the elementary step N2H4* → NH2NH* + H* on PF3-covered Rh(111) with 3.0 preadsorbed PF3 per nm² (supercell area of 1.01 nm²) was studied in rev-vdW-DF2, where its N-H bond length in the transition state (breaking bond) equals 1.59 Å, its TS imaginary mode frequency with a frozen slab (absolute value) equals 811 cm⁻¹, its net QTAIM charge on the adsorbate in the transition state equals 0.06 e and its ZPE difference between transition state and initial state equals -0.24 eV.